When rhombohedral AgCuBr$_{2}$ [R$\bar{3}$m, rhombohedral] is calculated with PBE (remark: doubtful: it includes the strain energy of another functional's geometry), the formation energy is -0.24 eV/atom.
We ran r²SCAN on monoclinic CdHgZnTe$_{3}$ [Cm, monoclinic] and found that its formation energy is -0.43 eV/atom.
We ran rSCAN on a nanosheet of FeGaO$_{2}$Cl$_{2}$ (remark: doubtful: it includes the strain energy of another functional's geometry) and found that its formation energy is -1.56 eV/atom.
When TiYTa2O8 [C2] is calculated with SevenNet-l3i5 (machine-learned potential), the formation energy is -2.97 eV/atom.
We ran PBE+D3(BJ) on SbNbO4 [P-6m2] and found that its formation energy is -1.42 eV/atom.
We ran PBEsol on HfWN2 [P-6m2] and found that its formation energy is -0.95 eV/atom.
We ran LDA on monoclinic VSn$_{3}$S$_{6}$Se$_{2}$ [P2/m, monoclinic] (remark: doubtful: it includes the strain energy of another functional's geometry) and found that its formation energy is -0.57 eV/atom.
We ran PBEsol on Hf3Si3N8 [R3] (remark: doubtful: it includes the strain energy of another functional's geometry) and found that its formation energy is -1.29 eV/atom.
When trigonal PtMoSe$_{3}$Te [P3m1, trigonal] is calculated with vdW-DF-cx, the formation energy is -0.28 eV/atom.
When orthorhombic Ga$_{4}$AsSb$_{3}$ [Amm2, orthorhombic] is calculated with PET-OMAD-S (machine-learned potential), the formation energy is -0.15 eV/atom.
We ran LDA on orthorhombic HfNbO₄ [No. 65] (remark: doubtful: it includes the strain energy of another functional's geometry) and found that its formation energy is -3.31 eV/atom.
We ran PBEsol on orthorhombic Sr$_{2}$ZrTiO$_{6}$ [Amm2, orthorhombic] and found that its formation energy is -3.31 eV/atom.
When orthorhombic Hf$_{2}$ZrGeO$_{8}$ [Pmm2, orthorhombic] is calculated with PBE, the formation energy is -2.89 eV/atom.
We ran PBEsol on cubic MgAg$_{2}$Au [Fm$\bar{3}$m, cubic] and found that its formation energy is -0.24 eV/atom.
When hexagonal CoCu [P$\bar{6}$m2, hexagonal] is calculated with LAK (remark: doubtful: it includes the strain energy of another functional's geometry), the formation energy is 0.14 eV/atom.
When Mo4S5Se3 [Pm] (Pm order with 25% unlike pairs) is calculated with PBE+D3(BJ), the formation energy is -0.89 eV/atom.